DFT results

[r²SCAN] amorphous In-Ga oxide (In:Ga = 2:1), O atom (neighbours Ga at 1.84 Å (which has 4 O), In at 2.20 Å (5 O), In at 2.54 Å (6 O), In at 2.59 Å (5 O); 2.28 Å from the defect) at an O vacancy (charge +1; the missing O was bonded to 3 In and 1 Ga; nearest metals In at 1.9 Å, In at 2.1 Å, Ga at 2.2 Å, In at 2.7 Å and Ga at 3.3 Å) (remark: a learned potential made the glass; this form is never the stable one in HSE06): s-orbital spin population in the atom's PAW sphere = 0.005 electrons, p-electron spin moment of the atom within its PAW sphere = 0.052 electrons
[HSE06 on r2SCAN geometries] amorphous multicomponent oxide with In, Ga and Zn cations in a mole ratio of 1:1:4, In atom (neighbours O at 2.13, 2.14, 2.18, 2.25, 2.30 and 2.64 Å; nearest metal Zn at 2.88 Å; 4.76 Å from the defect) at an O vacancy (charge +1; the missing O was bonded to 1 Ga and 2 Zn; nearest metals Zn at 1.8 Å, Ga at 1.9 Å, Zn at 2.3 Å, Zn at 3.5 Å and Zn at 3.6 Å) (remark: a learned potential made the glass; this form is never the stable one in HSE06): s-orbital spin population in the atom's PAW sphere = 0.001 electrons, p-electron spin moment of the atom within its PAW sphere = 0.000 electrons, d-orbital spin population in the atom's PAW sphere = 0.000 electrons
[LAK on r2SCAN geometries] amorphous InGaZnO4 with a low mass density of 4.75 g cm⁻³, O atom (neighbours Ga at 1.79 Å (which has 3 O), Zn at 1.87 Å (3 O), In at 2.18 Å (5 O); 3.29 Å from the defect) at an O vacancy (charge +1; the missing O was bonded to 2 In and 1 Ga; nearest metals In at 1.6 Å, Ga at 1.9 Å, Zn at 2.5 Å, In at 2.8 Å and Ga at 3.0 Å) (remark: a learned potential made the glass; this form is never the stable one in HSE06): s-orbital spin population in the atom's PAW sphere = 0.003 electrons, p-electron spin moment of the atom within its PAW sphere = 0.059 electrons
[r²SCAN] amorphous multicomponent oxide with In, Ga and Zn cations in a mole ratio of 3:2:1, Ga atom (neighbours O at 1.82, 1.85 and 1.87 Å; nearest metal In at 3.01 Å; 1.54 Å from the defect) with the most spin in its sphere at an O vacancy (charge +1; the missing O was bonded to 3 In and 1 Ga; nearest metals Ga at 1.5 Å, In at 1.9 Å, In at 2.3 Å, In at 2.9 Å and Ga at 3.7 Å) (remark: a learned potential made the glass; this form is never the stable one in HSE06): s-orbital spin population in the atom's PAW sphere = 0.048 electrons, p-electron spin moment of the atom within its PAW sphere = 0.076 electrons, d-orbital spin population in the atom's PAW sphere = 0.014 electrons
[LAK on r2SCAN geometries] amorphous multicomponent oxide with In, Ga and Zn cations in a mole ratio of 1:3:6, Ga atom (neighbours O at 1.85, 1.88 and 1.90 Å; nearest metal In at 3.06 Å; 2.57 Å from the defect) with the most spin in its sphere at an O vacancy holding one H (charge 0; as H on metal; the missing O was bonded to 2 In, 1 Ga and 1 Zn; nearest metals In at 1.9 Å, Zn at 2.0 Å, Ga at 2.6 Å, In at 2.6 Å and Zn at 3.0 Å) (remark: a learned potential made the glass; this form is never the stable one in HSE06): s-orbital spin population in the atom's PAW sphere = 0.138 electrons, p-electron spin moment of the atom within its PAW sphere = 0.117 electrons, d-orbital spin population in the atom's PAW sphere = 0.001 electrons
[LAK on r2SCAN geometries] amorphous oxide of Ga and Zn in the atomic ratio 1:5, Zn atom (neighbours O at 1.89, 1.94 and 2.03 Å; nearest metal Zn at 2.83 Å; 1.94 Å from the defect) at an O vacancy (charge +1; the missing O was bonded to 1 Ga and 2 Zn; nearest metals Ga at 1.8 Å, Zn at 1.9 Å, Zn at 2.0 Å, Zn at 3.2 Å and Ga at 3.2 Å) (remark: a learned potential made the glass; this form is never the stable one in HSE06): s-orbital spin population in the atom's PAW sphere = 0.026 electrons, p-electron spin moment of the atom within its PAW sphere = 0.033 electrons, d-orbital spin population in the atom's PAW sphere = 0.009 electrons
[LAK on r2SCAN geometries] amorphous In-Zn oxide (In:Zn = 1:2), O atom (neighbours Zn at 1.89 Å (which has 3 O), Zn at 1.99 Å (3 O), Zn at 2.03 Å (4 O), Zn at 2.31 Å (5 O), In at 2.64 Å (6 O); 2.53 Å from the defect) at an O vacancy (charge +1; the missing O was bonded to 3 Zn; nearest metals Zn at 1.7 Å, Zn at 1.8 Å, Zn at 2.1 Å, Zn at 2.9 Å and Zn at 3.2 Å) (remark: a learned potential made the glass; it may ionize in a larger cell; this form is never the stable one in HSE06): s-orbital spin population in the atom's PAW sphere = 0.005 electrons, p-electron spin moment of the atom within its PAW sphere = 0.061 electrons
[r²SCAN] amorphous oxide of In and Zn in the atomic ratio 1:3, H atom (neighbours Zn at 1.76 Å (which has 4 O), Zn at 1.80 Å (4 O); nearest O at 2.29 and 2.41 Å) with the most spin in its sphere at interstitial H (charge 0; as H on metal; nearest metals Zn at 1.8 Å, Zn at 1.8 Å, Zn at 2.4 Å, Zn at 3.0 Å and Zn at 3.1 Å) (remark: a learned potential made the glass; the structure isn't a minimum in HSE06; this form is never the stable one in HSE06): s-orbital spin population in the atom's PAW sphere = 0.176 electrons
[LAK on r2SCAN geometries] amorphous In-Ga-Zn oxide (In:Ga:Zn = 5:1:6), Zn atom (neighbours O at 1.87, 1.91 and 2.07 Å; nearest metal Ga at 2.79 Å; 1.74 Å from the defect) at an O vacancy (charge +1; the missing O was bonded to 1 In, 1 Ga and 1 Zn; nearest metals Zn at 1.7 Å, Ga at 1.9 Å, In at 2.7 Å, Zn at 3.3 Å and Zn at 3.3 Å) (remark: a learned potential made the glass; it may ionize in a larger cell; this form is never the stable one in HSE06): s-orbital spin population in the atom's PAW sphere = 0.028 electrons, p-electron spin moment of the atom within its PAW sphere = 0.043 electrons, d-orbital spin population in the atom's PAW sphere = 0.015 electrons
[LAK on r2SCAN geometries] amorphous oxide of In and Ga in the atomic ratio 1:2, Ga atom (neighbours O at 1.88, 1.94, 2.11 and 2.12 Å; nearest metal Ga at 2.87 Å; 1.88 Å from the defect) with the most spin in its sphere at an O vacancy (charge +1; the missing O was bonded to 2 In and 1 Ga; nearest metals Ga at 1.9 Å, In at 2.7 Å, Ga at 3.0 Å, Ga at 3.2 Å and In at 3.2 Å) (remark: a learned potential made the glass; it may ionize in a larger cell; this form is never the stable one in HSE06): s-orbital spin population in the atom's PAW sphere = 0.201 electrons, p-electron spin moment of the atom within its PAW sphere = 0.115 electrons, d-orbital spin population in the atom's PAW sphere = -0.005 electrons
[LAK on r2SCAN geometries] a-Ga2O3, O atom (neighbours Ga at 1.83 Å (which has 4 O), Ga at 1.84 Å (4 O), Ga at 1.89 Å (3 O); 2.89 Å from the defect) at an O vacancy (charge +1; the missing O was bonded to 3 Ga; nearest metals Ga at 1.8 Å, Ga at 1.8 Å, Ga at 2.8 Å, Ga at 3.1 Å and Ga at 3.6 Å) (remark: a learned potential made the glass; this form is never the stable one in HSE06): s-orbital spin population in the atom's PAW sphere = 0.009 electrons, p-electron spin moment of the atom within its PAW sphere = 0.048 electrons
[LAK on r2SCAN geometries] amorphous oxide of Ga and Zn in the atomic ratio 1:2, Zn atom (neighbours O at 1.88, 1.92 and 2.05 Å; nearest metal Zn at 2.66 Å; 2.2 Å from the defect) at an O vacancy (charge +1; the missing O was bonded to 1 Ga and 2 Zn; nearest metals Ga at 1.9 Å, Zn at 2.2 Å, Zn at 2.3 Å, Zn at 3.3 Å and Zn at 3.4 Å) (remark: a learned potential made the glass; this form is never the stable one in HSE06): s-orbital spin population in the atom's PAW sphere = 0.003 electrons, p-electron spin moment of the atom within its PAW sphere = 0.008 electrons, d-orbital spin population in the atom's PAW sphere = 0.010 electrons
[HSE06 on r2SCAN geometries] amorphous multicomponent oxide with In, Ga and Zn cations in a mole ratio of 10:1:1, O atom (neighbours Ga at 1.84 Å (which has 3 O), In at 2.09 Å (5 O), In at 2.27 Å (6 O); 2.98 Å from the defect) at an O vacancy (charge +1; the missing O was bonded to 2 Ga and 1 Zn; nearest metals Ga at 1.8 Å, Ga at 1.9 Å, Zn at 2.1 Å, Ga at 3.2 Å and In at 3.5 Å) (remark: a learned potential made the glass; it may ionize in a larger cell; this form is never the stable one in HSE06): s-orbital spin population in the atom's PAW sphere = 0.006 electrons, p-electron spin moment of the atom within its PAW sphere = 0.059 electrons
[LAK on r2SCAN geometries] amorphous oxide of In and Ga in the atomic ratio 1:1, H atom (neighbours In at 2.21 Å (which has 5 O); nearest O at 2.60 and 2.63 Å; H at 0.843 Å) at an O vacancy holding two H (charge +1; as H2; the missing O was bonded to 3 Ga; nearest metals Ga at 1.8 Å, Ga at 2.2 Å, Ga at 2.3 Å, Ga at 3.3 Å and In at 3.4 Å) (remark: a learned potential made the glass; it may ionize in a larger cell; this form is never the stable one in HSE06): s-orbital spin population in the atom's PAW sphere = 0.046 electrons
[r²SCAN] amorphous multicomponent oxide with In, Ga and Zn cations in a mole ratio of 2:1:1, In atom (neighbours O at 2.01, 2.07, 2.07 and 2.25 Å; nearest metal Zn at 3.16 Å; 2.31 Å from the defect) at an O vacancy (charge +1; the missing O was bonded to 1 In, 1 Ga and 1 Zn; nearest metals Ga at 1.6 Å, In at 2.3 Å, Zn at 2.6 Å, Ga at 3.4 Å and Zn at 3.5 Å) (remark: a learned potential made the glass; this form is never the stable one in HSE06): s-orbital spin population in the atom's PAW sphere = 0.008 electrons, p-electron spin moment of the atom within its PAW sphere = 0.018 electrons, d-orbital spin population in the atom's PAW sphere = 0.011 electrons
[LAK on r2SCAN geometries] amorphous oxide of Ga and Zn in the atomic ratio 5:1, O atom (neighbours Ga at 1.89 Å (which has 4 O), Ga at 1.89 Å (3 O), Ga at 1.90 Å (4 O); 3.35 Å from the defect) at an O vacancy holding one H (charge 0; as H on metal; the missing O was bonded to 3 Ga; nearest metals Ga at 1.7 Å, Ga at 1.9 Å, Ga at 2.1 Å, Ga at 3.4 Å and Ga at 3.5 Å) (remark: a learned potential made the glass; it may ionize in a larger cell; this form is never the stable one in HSE06): s-orbital spin population in the atom's PAW sphere = 0.007 electrons, p-electron spin moment of the atom within its PAW sphere = 0.029 electrons